DFT results

Formula, Symmetry, System, Functional, Remark, Result
Mg2N3Ta(1 0 0) surface, Cmc2_1, 15.2 Å slab, TASK, -, IP 4.59 eV
InMgPt, -, "thin (100)-oriented layer, around 14 Å in thickness", HSE06 hybrid DFT, -, density of states within about 0.2 eV of the Fermi energy 0.201 states/eV per atom
NbPtSi, Pnma, "(110) surface, 9.8 Å film", r2SCAN meta-GGA, -, E_vac − E_F 4.43 eV
Al5CoCu4(1 0 0) surface, C2/m, 20.0 Å slab, r²SCAN+rVV10, -, density of states within about 0.2 eV of the Fermi energy 0.375 states/eV per atom
CuIrMg4, I422, "Ag on the Mg site, 1-in-32 replacement", DFT (PBEsol), -, density of states within about 0.4 eV of the Fermi energy 0.291 states/eV per atom
Bi2CaLi2Na2(11-20) surface, R-3m, 4.9 Å slab, HSE06 hybrid DFT, -, CBM depth below vacuum 2.64 eV
Cu2InGaO4, Imm2, -, HSE06 hybrid DFT, -, computed largest energy gap near the Fermi level 1.942 eV; computed HOMO-LUMO gap 1.942 eV
LaOs4Y, F-43m, "Zr on the Y site, 1-in-4 replacement", DFT (PBEsol), -, energy of substitution 0.06 eV
S6TaW2, Cm, "nanosheet, 2 monolayers", r²SCAN+D3(BJ), -, computed E_g 0.00 eV
Ge2LaPd4(0 0 1) surface, P4_2/mnm, 9.8 Å slab, r2SCAN meta-GGA, -, E_vac − E_F 3.89 eV
Nb7O9Sr, P4/mmm, -, r2SCAN meta-GGA, -, lattice constant a 4.189 Å; length of lattice vector c 12.31 Å
AsAuSn, C2, -, optB88-vdW, without LO-TO splitting, highest-frequency Γ mode without LO–TO splitting 220 cm^-1
InPd2Th2(1 0 0) surface, P4/mbm, 7.8 Å slab, DFT (PBEsol), -, surface energy γ 1.62 J m⁻²
RhCo2, Fd-3m, "neutral Co vacancy, 24-atom cell, Co-rich", DFT (PBEsol), -, E_form 0.89 eV
BSe2Ta2, R-3m, "nanosheet, 3 monolayers", r²SCAN+D3(BJ), -, E_vac − E_F 5.31 eV
IrPdRu, P3m1, -, DFT (PBEsol), -, density of states within about 0.2 eV of the Fermi energy 1.057 states/eV per atom; modulus of rigidity (Hill average) 141.4 GPa; polycrystalline Young's modulus (Hill) 366.7 GPa; elastic stiffness constant C11 554.4 GPa; elastic stiffness constant C12 205.1 GPa; elastic stiffness constant C13 165.8 GPa
As2Ga5InN4, Cm, -, r2SCAN meta-GGA, -, lattice constant a 13.00 Å; lattice constant b 3.508 Å; length of lattice vector c 8.355 Å
ilmenite-type zinc metastannate, R-3, "As on the Sn site, 1-in-8 replacement", r²SCAN+rVV10, -, energy of substitution 2.90 eV
FIRb, Fmmm, -, WC, -, computed E_g 1.44 eV
Cu2HgGeS2Te2, Fmm2, "(110) surface, 8.7 Å film", r2SCAN meta-GGA, "doubtful: the cells may differ in a second way, such as a distortion that only some of them made, so their differences needn't come from the stated change", surface energy γ 0.45 J m⁻²
GaO6Sc3, Cmc2_1, -, HSE06 hybrid DFT, -, lattice constant a 8.278 Å; lattice constant b 10.43 Å; length of lattice vector c 5.110 Å
Ga2InLa4(10-11) surface, R-3m, 4.5 Å slab, DFT-LDA, -, density of states within about 0.2 eV of the Fermi energy 1.473 states/eV per atom
RuZr5(1 0 0) surface, C2/m, 10.2 Å slab, optB88-vdW, -, density of states within about 0.2 eV of the Fermi energy 1.351 states/eV per atom
AgCaInMgSe4, I-4, -, HSE06 hybrid DFT, -, cell volume per atom 29.4 A^3/atom